Compound  Case  Functional  Remark  Result
the aqueous equilibrium [Ba(H2O)9]²⁺ + C6H4O2²⁻ ⇌ [Ba(C6H4O2)(H2O)6] + 3 H2O  ligand, in any protonation state: catecholate  PBE0-D3(BJ)/SMD//B3LYP-D4 with no outer waters  the same calculation in ωB97M-V/SMD missed its lab check; the method's mean absolute error on like measurements is 10.0 log units  log10 of the complex formation constant at 25 °C 12.9
bare Pnma-NiSi(010) (shortest cell edge along b)  C atom (bonded to 3 H and Si; one of 6 alike) of intact adsorbed SiMe3(NHSiMe3), coverage 0.44 per nm²  r2SCAN+rVV10  the thin slab distorts; the surface is metastable, as it has a lower form; at best metastable, as a reacted form is lower  shortest C–H bond length 1.09 Å; longest C–H bond length 1.11 Å; C–Si bond length 1.85 Å; height above the topmost non-hydrogen atom of the adsorbate-free surface 2.3 Å